Simulation summary

Compound & Space group & System & Method & Remark & Result \\
\hline
gaseous B(O)Me & - & name: methyloxoboron & binary-encounter-Bethe (BEB) theory on Hartree-Fock orbitals with an ωB97M-V threshold & this method missed its lab check & peak total electron-impact ionization cross section 5.67 Å² \\
a-SiC:H with 42 at.% H (modeled as Si40C44H60) & - & reaction Si-Si + CH3OH → Si-OCH3 + H-Si of one molecule with one Si-Si bond, a 2.4-Å bond chosen so that both the transition state and the product are low in energy, with 3 C and 1 Si on the attacked Si and 3 C and 1 Si on the leaving Si at 96°, 101° and 118° to the bond & PBE0-D3(BJ) on r²SCAN+rVV10 geometries & barely checked against measurements; the glass is a bond-switching model; probably about 0.2 eV too low, to judge by coupled cluster on molecules & transition-state energy (relative to the free gas and the empty glass) 1.30 eV; activation barrier (from the molecule's lowest state beside the bond) 1.75 eV \\
alpha-aluminum oxide & - & aluminum-site beryllium, charge +2, spin 3/2, about C3 symmetry, nucleus: Al with 6 O at 1.83 to 2.00 Å, 2.0 Å from the atom with the most spin & hybrid DFT (HSE06) & the isotropic part lacks core polarization & isotropic ²⁷Al hyperfine coupling a -12.6 MHz; axial ²⁷Al hyperfine coupling b (A∥ = a + 2b) -0.04 MHz \\
the gas-phase ligand exchange TaH(CH3O)4 + AlH3 → TaH2(CH3O)3 + AlH2(CH3O) & - & - & collision-limit rate theory on ωB97M-V//ωB97X-D3(BJ) & not checked against measurements; no saddle was found, and the real rate may be far lower; the pair may be trapped as a complex & log10 of an upper bound on the reaction probability per collision (100 °C, high-pressure limit) -0.2; log10 of an upper bound on the reaction probability per collision (200 °C, high-pressure limit) -0.1; log10 of an upper bound on the reaction probability per collision (300 °C, high-pressure limit) -0.1 \\
N2 adsorbed on Rh(100) & - & - & rev-vdW-DF2 & - & shortest bond from adsorbate N to surface Rh 2.02 Å; N-N bond length within the adsorbate 1.24 Å \\
boundary diffusion of Pt in fcc Ir along the Σ11 (113)[1-10] symmetric tilt boundary & - & - & RPBE & the same calculation in r2SCAN missed its lab check & segregation energy from its most stable site in bulk Ir (negative if bound) -0.17 eV \\
copper at the Σ9 (114)[1-10] symmetric tilt grain boundary in bcc tungsten & - & Γ = 1/0.85 atoms/nm² & DFT (r2SCAN) & not checked against measurements & free-surface segregation energy from a substitutional site in bulk W (negative if bound) (solute left where the cleavage finds it) -2.18 eV \\
argutite (germania) & - & germanium-site vanadium, ground-state configuration in each charge state & DFT (r2SCAN) & the supercell may bias an open shell's anisotropy; not checked against measurements & lowest principal value of the elastic dipole (positive if it expands the crystal) (charge -1, Fermi level at the valence band top) 3.6 eV; middle principal value of the elastic dipole (positive if it expands the crystal) (charge -1, Fermi level at the valence band top) 8.2 eV; highest principal value of the elastic dipole (positive if it expands the crystal) (charge -1, Fermi level at the valence band top) 10.2 eV \\
wurtzite gallium(III) nitride & P63mc, hexagonal & tungsten at an interstitial site, charge +2, spin 1, about Cs symmetry, nucleus: Ga with 4 N at 1.91 to 2.00 Å, 2.86 Å from the atom with the most spin & hybrid DFT (HSE06) & the isotropic part lacks core polarization & isotropic ⁶⁹Ga hyperfine coupling a 45.2 MHz; axial ⁶⁹Ga hyperfine coupling b (A∥ = a + 2b) 2.23 MHz \\
nitrogen vacancy with an added hydrogen atom near the interface of Si3N4 deposited on the polar faces of GaN & - & distance from interface 1 3.9 Å, within GaN, (0001) Ga-face in contact with Si3N4 & HISS & one site in one model; the passivant doesn't stay bonded at the defect; not checked against measurements & passivation reaction energy (negative if exothermic) exchanging atoms with H2 molecules (Fermi level at mid-gap of GaN) 0.00 eV \\
zircon-type hafnium orthosilicate & - & pair made of a silicon-on-hafnium antisite and a silicon-on-hafnium antisite, charge -2, atom: Si with 3 O at 1.70 to 1.77 Å and 1 Si at 2.36 Å, part of the defect & PBEsol ΔSCF on r²SCAN geometries & such values missed their lab check; the frozen core may make Si's shifts 10 to 20% too large & core-level Si 2p binding-energy shift (relative to the perfect crystal) -0.49 eV \\
subsurface interstitial B under the Mo/Si-terminated tetragonal MoSi2(110) surface & - & 1.9 B atoms/nm², most stable site up to 2.15 Å deep & BEEF-vdW on rescaled rev-vdW-DF2 geometries & the same calculation in rev-vdW-DF2 missed its lab check on pure metals; metastable, as a structure with a displaced host atom lies lower & absorption energy (B taken from gaseous BH3 minus 3/2 H2, negative if exothermic) -0.14 eV; energy relative to B on the surface 0.07 eV \\